Calculations on the neutral Sr self-interstitial in SrRh4Si3 in No. 123 (32-atom supercell, referenced to the pure elements) with PBEsol yield a formation energy of 4.51 eV.
With HSE06, we obtain for a neutral Pd vacancy defect (site 1 of 3) in Ba2MgPd4In3 in No. 115 (30-atom supercell, referenced to the pure elements) (remark: doubtful: it includes the strain energy of another functional's geometry) a formation energy of 1.27 eV.
With SG4, we obtain for a neutral Au-on-Cu antisite in AuCu2Sn3 in No. 194 (36-atom supercell, referenced to the pure elements) (remark: doubtful: it includes the strain energy of another functional's geometry) a formation energy of -0.17 eV.
With r2SCAN, we obtain for a neutral Ba vacancy (site 2 of 2) in Ba3CaSn2O9 in P-3m1 (30-atom cell, from the pure elements) a formation energy of 10.36 eV.
Calculations on a neutral Al vacancy defect in Ca3Mg2Al in No. 65 (36-atom supercell, referenced to the pure elements) with LDA (remark: doubtful: it includes the strain energy of another functional's geometry) yield a formation energy of 0.86 eV.
Calculations on the neutral O self-interstitial in Al2Ti2GeO9 in No. 12 (56-atom supercell, referenced to the pure elements) with HSE06 yield a formation energy of 1.66 eV.
Calculations on a neutral W vacancy (site 1 of 3) in W3Mo in I4/mmm (32-atom cell, W-rich) with PET-MAD-S 1.6 (machine-learned potential) yield a formation energy of 3.13 eV.
With HSE06, we obtain for a neutral Co vacancy in Ti3Co2Ga3 in P31m (24-atom cell, from the pure elements) (remark: doubtful: it includes the strain energy of another functional's geometry) a formation energy of 0.87 eV.